We ran ωB97M-V//r²SCAN+rVV10 on the etch reaction YF3(s) + H(Me2amd)(g) → YF2(Me2amd)(g) + HF(g) (Me2amd = N,N'-dimethylacetamidinate) of bulk YF3 (Pnma) (remark: only r2SCAN+rVV10 has a lab check's verdict) and found that its total reaction energy per atom removed is 4.80 eV.
We ran ωB97M-V//r²SCAN+rVV10 on the reaction Hf* + 4 F* + HCOOH(g) → Hf vacancy + HfF3(HCOO)(g) + HF(g) at a top Hf atom (originally bonded to 5 F and 1 O) on amorphous HfO2 with 6.7 F/nm² (1.19 nm² surface cell) (remark: r2SCAN+rVV10 missed its lab check on which materials etch; one patch of a glass that a learned potential made; the surface is metastable, as it has a lower form) and found that its total reaction energy per atom removed is 4.65 eV.
When the etch reaction InF3(s) + HI(g) → InF2I(g) + HF(g) of bulk solid InF3 (R-3c) is calculated with r²SCAN+rVV10, the total reaction energy per atom removed is 2.61 eV.
When the reaction Al* + 3 F* + en(g) → Al vacancy + AlF3(en)(g) (en = ethylenediamine) at a top Al atom (originally bonded to 3 O and 3 F) on fluorinated α-Al2O3(0001) with 15.3 F/nm² (1.37 nm² surface cell) is calculated with rev-vdW-DF2//r²SCAN+rVV10 (remark: not checked against measurements), the total reaction energy per atom removed is 2.06 eV.